PBEsol ΔSCF on r2SCAN+rVV10 geometries gives a surface Si atom (bonded to 4 O, and to O of the adsorbate; 1.5 Å below the adsorbate-free surface's top heavy atom) beside intact adsorbed MeSO3H on surface of dried amorphous SiO₂, with exposed Si atoms under strain and 1.4 free OH per square nanometre (surface coverage 0.69 nm⁻²) (remark: its lab check passed, but had no case like this; one small patch, and a learned potential made the glass; the surface is metastable, as it has a lower form; at best metastable, as a reacted form is lower) an EB(Si 2p3/2) (adsorbate-free surface E_vac = 0, calibrated to one experimental line) of 109.23 eV and a silicon 2p3/2 core-electron binding energy shift (ΔCEBE) from the same level in the substrate of 0.66 eV.

HSE06 ΔSCF on r2SCAN+rVV10 geometries predicts that a surface Si atom (bonded to 3 N, and to Cl of the adsorbate; 0.3 Å below the adsorbate-free surface's top heavy atom; one of 3 alike) beside the adsorbed product of the step HfCl4 → HfCl3* + Cl* on pristine β-Si₃N₄(0001) (surface coverage 0.67 nm⁻²) (remark: its lab check passed, but had no case like this; the surface is metastable, as it has a lower form; the product may have lower forms) has an EB(Si 2p3/2) (adsorbate-free surface E_vac = 0, calibrated to one experimental line) of 108.16 eV and a silicon 2p3/2 core-electron binding energy shift (ΔCEBE) from the same level in the substrate of 1.34 eV.

r2SCAN ΔSCF on r2SCAN+rVV10 geometries predicts that a surface Si atom (bonded to 4 Ni and Si, and to N of the adsorbate; level with the adsorbate-free surface's top heavy atom) beside intact adsorbed SiH2(NMe2)2 on clean (010) face of orthorhombic NiSi (Pnma, shortest axis b) (surface coverage 0.89 nm⁻²) (remark: its lab check passed, but had no case like this; the thin slab distorts; the surface is metastable, as it has a lower form) has a Si 2p3/2 binding energy (referenced to the Fermi level, calibrated to one measured line) of 100.15 eV, a silicon 2p3/2 core-electron binding energy shift (ΔCEBE) from the same level in the substrate of 0.59 eV, an initial-state Si 2p3/2 chemical shift referenced to the substrate signal of 0.54 eV and a final-state term of ΔEB(Si 2p3/2) relative to the substrate peak of 0.05 eV.

PBEsol ΔSCF on r2SCAN+rVV10 geometries gives a surface Si atom (bonded to 3 Co and 2 Si, and to In of the adsorbate; level with the adsorbate-free surface's top heavy atom; one of 2 alike) beside reacted InCl3 (split into Cl2In (on Co and Si) and Cl (on Co and Si)) on bare CoSi2(111), ending in a Si-Co-Si trilayer (coverage 0.91 per nm²) (remark: its lab check passed, but had no case like this; other products may be lower) a Si 2p3/2 binding energy (referenced to the Fermi level, calibrated to one measured line) of 99.05 eV and a silicon 2p3/2 core-electron binding energy shift (ΔCEBE) from the same level in the substrate of -0.53 eV.

PBEsol ΔSCF on r2SCAN+rVV10 geometries gives a surface Si atom (bonded to 3 Si, and to C of the adsorbate; 0.4 Å below the adsorbate-free surface's top heavy atom) beside intact adsorbed hexafluoroacetylacetone (enol) on p(2×2) asymmetric-dimer reconstruction of clean Si(100) (surface coverage 0.85 nm⁻²) (remark: its lab check passed, but had no case like this) an EB(Si 2p3/2) (adsorbate-free surface E_vac = 0, calibrated to one experimental line) of 104.63 eV and a silicon 2p3/2 core-electron binding energy shift (ΔCEBE) from the same level in the substrate of 0.29 eV.

HSE06 ΔSCF on r2SCAN+rVV10 geometries gives a Si atom (bonded to N and 3 C) of intact adsorbed trimethyl(pyrrolidino)silane on hydroxylated monoclinic HfO₂ (1̄11) facet with 2.3 terminal OH and 2.3 μ-OH groups per nm² (surface coverage 0.76 nm⁻²) (remark: its lab check passed, but had no case like this) an EB(Si 2p3/2) (adsorbate-free surface E_vac = 0, calibrated to one experimental line) of 105.95 eV.

PBEsol ΔSCF on r2SCAN+rVV10 geometries predicts that a Si atom (bonded to H and 3 Cl, and to O of the surface) of intact adsorbed SiHCl3 on a-Al₂O₃ with OH coverage of 7.2 nm⁻² (surface coverage 0.90 nm⁻²) (remark: its lab check passed, but had no case like this; one small patch, and a learned potential made the glass; the surface is metastable, as it has a lower form; at best metastable, as a reacted form is lower; a bond of the surface opens) has an EB(Si 2p3/2) (adsorbate-free surface E_vac = 0, calibrated to one experimental line) of 107.83 eV.

PBEsol ΔSCF on r2SCAN+rVV10 geometries predicts that a surface Si atom (bonded to H, 2 Si and 4 Ti; level with the adsorbate-free surface's top heavy atom) beside reacted PH3 (split into PH2 (on Si and Ti) and H (on Si and Ti)) on bare (001) surface of C54-TiSi₂ (surface coverage 0.64 nm⁻²) (remark: its lab check passed, but had no case like this; the thin slab distorts; the surface is metastable, as it has a lower form; other products may be lower) has a Si 2p3/2 binding energy (referenced to the Fermi level, calibrated to one measured line) of 99.60 eV and a silicon 2p3/2 core-electron binding energy shift (ΔCEBE) from the same level in the substrate of 0.44 eV.